{"compound": "indium(III) phosphide", "space_group": "F-43m, no. 216", "system": "V_In at the P core of the perfect 60° dislocation, Burgers vector 1/2⟨110⟩, line along ⟨110⟩, glide plane (111), core structure: glide set, with a 5/7 ring and a single period, one defect per 16.7 Å of line", "method": "r2SCAN", "remark": "this method missed its lab check in Si; the core shifts or is rebuilt, so it depends on the defects' spacing; includes the potential of a charged line, which depends on the cell; a neighbour fills the vacancy at the core or in the bulk", "binding energy to the dislocation (positive = attractive) at a Fermi level 0.53 eV above the VBM [eV]": 1.87, "binding energy to the dislocation (positive = attractive) at a Fermi level 0.89 eV above the VBM [eV]": 1.84}
{"compound": "silicon carbide", "space_group": "F-43m, no. 216", "system": "Ga_Si at the Si core of the Lomer edge dislocation, Burgers vector 1/2⟨110⟩, line along ⟨110⟩, glide plane (001), core structure: 5/7 ring, one defect per 12.3 Å of line", "method": "HSE06 on r²SCAN geometries", "remark": "the same calculation in r2SCAN missed its lab check in Si; the crystal between the cell's cores is strongly sheared", "binding energy to the dislocation in charge state -1 (positive = attractive) [eV]": 0.79, "binding energy to the dislocation in charge state 0 (positive = attractive) [eV]": 1.01}